Calculated properties

Within r²SCAN, cleavage through a sheet of W on Al sites in the (111) plane of Al (Fm3̄m) (Γ_W = 3.63 nm⁻² (1 per 4 primitive 2D cells), cell charge q = 0, cleaved between atomic planes spaced by 2.30 Å) is found to have a traction (at a rigid opening of 2.2 Å) of 2.97 GPa. Cleavage through a sheet of interstitial H in the (111) plane of Cu (Fm3̄m) (Γ_H = 9.04 nm⁻² (1 per 2 primitive 2D cells), cell charge q = 0, cleaved between atomic planes spaced by 2.06 Å) was studied in r²SCAN, where its traction (at a rigid opening of 0.25 Å) equals 14.9 GPa, its traction (at a rigid opening of 0.45 Å) equals 17.2 GPa, its traction (at a rigid opening of 0.65 Å) equals 16.0 GPa, its traction (at a rigid opening of 0.9 Å) equals 12.9 GPa, its traction (at a rigid opening of 1.4 Å) equals 7.15 GPa and its traction (at a rigid opening of 2.2 Å) equals 2.44 GPa. Within r²SCAN, cleavage through a sheet of S on Si sites in the (111) plane of Si (Fd3̄m) (Γ_S = 1.95 nm⁻² (1 per 4 primitive 2D cells), cell charge q = 0, cleaved between atomic planes spaced by 2.36 Å) is found to have a traction (at a rigid opening of 0.25 Å) of 18.4 GPa, a traction (at a rigid opening of 0.45 Å) of 22.5 GPa, a traction (at a rigid opening of 0.54 Å) of 22.8 GPa, a traction (at a rigid opening of 0.65 Å) of 22.4 GPa, a traction (at a rigid opening of 0.9 Å) of 19.7 GPa and a traction (at a rigid opening of 1.4 Å) of 11.5 GPa.